First-principles data

According to r2SCAN+rVV10, CuWNO6 (P-1) has a volume of 11.8 Å³/atom.
At the DFT (r2SCAN) level, Fe8NiRh7 (Pm-3m, cubic) shows a bulk modulus of 209 GPa.
At the DFT (r2SCAN) level, the (10-1) surface of Pd3RhSe4 (P2/m) shows a surface energy of 0.57 J/m2.
At the hybrid DFT (HSE06) level, CaCd7Al4As4S8 (R3m, rhombohedral) shows a calculated band gap of 2.11 eV.
At the DFT (r2SCAN) level, the (111) surface plane of Ba2PaVO6 (Fm-3m, cubic) shows a surface energy of 1.10 J/m2.
At the DFT (r2SCAN) level, Mo4C3 (Pmn2_1, orthorhombic) (spin polarisation off) shows a formation energy of -0.07 eV/atom.
At the r2SCAN+rVV10 level, NbSeF2 (R32, rhombohedral) shows a density of 4.37 g/cm³, an energy above competing phases of 88 meV/atom, a cohesive energy of 5.16 eV/atom and a states at Fermi level of 0.20 per eV per atom.
According to DFT (r2SCAN), Y3Fe2Si4 (Amm2, orthorhombic) has a shear modulus of 65 GPa and a Young's modulus of 161 GPa.
According to r2SCAN+U, CaAgVO4 (P-1, triclinic) (spin polarisation off) has a density of 4.67 g/cm³.
At the DFT-LDA level, Nb4C3N (R-3m, rhombohedral) shows a formation energy of -0.85 eV/atom.
According to r2SCAN+rVV10, K4CaCr3F12 (R-3) has a density of 3.26 g/cm³, an energy above competing phases of 91 meV/atom and a cohesive energy of 4.50 eV/atom.
According to DFT (r2SCAN), GaSi5 (Cmc2_1, orthorhombic) has a density of 2.88 g/cm³, an energy above competing phases of 23 meV/atom, a cohesive energy of 4.34 eV/atom and a states at Fermi level of 0.07 per eV per atom.
At the DFT (r2SCAN) level, Au3IrOF4 (P-3) shows a density of 10.86 g/cm³, an energy above competing phases of 34 meV/atom, a cohesive energy of 3.57 eV/atom and a states at Fermi level of 0.23 per eV per atom.
According to r2SCAN+U, K2LiTi5O12 (P1, triclinic) has a bulk modulus of 63 GPa.
According to DFT (r2SCAN), RhTi4N3 (I4mm, tetragonal) has a shear modulus of 128.6 GPa and a Young's modulus of 329 GPa.
According to DFT (r2SCAN), Rh2FeAl (I4/mmm, tetragonal) has a volume of 13.3 Å³/atom.